When ordered Ba0.5Sr0.5O in Cmmm is calculated with MACE-MPA-0 (machine-learned potential) (remark: doubtful: the cell and its end members may not have kept one structure), the mixing energy relative to BaO and SrO in the P42/mnm structure is 3.542 meV/atom.
When a neutral Zr-on-Ge antisite defect in Zr5Ge3N in P63/mcm (36-atom cell, from the pure elements) is calculated with DFT-r2SCAN, the formation enthalpy is 3.7 eV.